First-principles data

[GGA-PBEsol] CaCuBi in P4/nmm, (001) surface, 13.8 Å film: surface formation energy = 0.4 J m⁻²